First-principles data

1. methyl-functionalized amorphous SiO₂ (model of SiOCH) with 2.8 Si-CH₃/nm² and 1.4 OH/nm², reaction O-H* + AlEt3 → O-AlEt2* + C2H6 (AlEt3 = triethylaluminium) at a full inhibitor layer of (dimethylamino)trimethylsilane (bound by SiMe3(NMe2) + H* → SiC3H9* + C2H7N; 0.7 per nm²), surface cell area 1.45 nm², p = 10 Pa: transition-state theory on rev-vdW-DF2//r2SCAN+rVV10 (remark: not checked against measurements; one patch of a glass that a learned potential made; the slab may have a lower form; with estimated vibrations) Arrhenius activation energy of the reaction from the adsorbed state (250 °C) 1.22 eV, log10 of the rate constant of the reaction from the adsorbed state in s⁻¹ (250 °C) 1.3, log10 of the reverse rate constant in s⁻¹ (250 °C) -8.0, Arrhenius activation energy of desorption of the gaseous product (250 °C) 0.20 eV, log10 of the rate constant of desorption of the gaseous product in s⁻¹ (250 °C) 12.9, log10 of the reaction probability per collision (250 °C) -12.3